{"compound": "La2Y3Bi4Sb (lanthanum yttrium bismuth antimonide)", "space_group": "Imm2", "method": "MACE-MPA-0 (machine-learned potential)", "bulk modulus B [GPa]": 49}
{"compound": "Bi2PoSe2", "space_group": "R3m", "system": "two-dimensional (2D) nanosheet, thickness of 2 layers", "method": "HSE06+D3(BJ)", "electron band mass [mₑ]": 0.09}
{"compound": "PtTe", "space_group": "R-3m", "method": "MVS", "average DOS within approximately ±0.4 eV of the Fermi level [states/eV per atom]": 0.416}
{"compound": "Y6FeIn2", "space_group": "P-62m", "method": "HSE", "average DOS within approximately ±0.4 eV of the Fermi level [states/eV per atom]": 0.647, "spin polarization around the Fermi energy [%]": 17.06, "highest spin moment of any atom [Bohr magnetons]": 2.733}
{"compound": "SrLaAgIn intermetallic", "space_group": "F-43m", "system": "(110) slab, 8.2 Å thick film", "method": "vdW-DF", "work function φ [eV]": 2.48}
{"compound": "YZn12 intermetallic", "space_group": "C2/m", "method": "DFT-LDA", "average DOS within approximately ±0.4 eV of the Fermi level [states/eV per atom]": 0.222}
{"compound": "GaIn2AlP3Sb", "space_group": "Pm", "method": "vdW-DF3-opt1", "cell volume per atom [Å3/atom]": 25.0}
{"compound": "Ni2Co2Ir4Al5Sc3", "space_group": "Pm", "method": "HSE", "average DOS within approximately ±0.4 eV of the Fermi level [states/eV per atom]": 0.233, "spin polarization around the Fermi energy [%]": 31.76, "highest spin moment of any atom [Bohr magnetons]": 1.616}